{"compound": "AuGaO2", "space_group": "R-3m", "method": "r²SCAN + SOC", "remark": "The undoped crystal's own electrons and holes change the coefficient by 10 μV/K or more up to 10¹⁸ per cm³ at 300 K, up to 10²⁰ at 600 K and up to 10²⁰ at 900 K, and the second set's often at heavier doping and lower temperature too. Those values hang on the gap, and on giving electrons and holes the same relaxation time. r2SCAN usually makes a gap too narrow. HSE06 gives these bands a gap of 0.94 eV", "intrinsic electrical conductivity divided by the relaxation time at 300 K [×10¹⁸ per Ω m s]": 0.076, "intrinsic electrical conductivity divided by the relaxation time at 600 K [×10¹⁸ per Ω m s]": 1.2, "intrinsic electrical conductivity divided by the relaxation time at 900 K [×10¹⁸ per Ω m s]": 3.8}
{"compound": "thallous cobaltinitrite", "space_group": "Fm-3", "method": "r²SCAN+U", "mean force-constant self-term for Tl [N/m]": 24, "mean force-constant self-term for Co [N/m]": 489, "mean force-constant self-term for N [N/m]": 754, "mean force-constant self-term for O [N/m]": 367}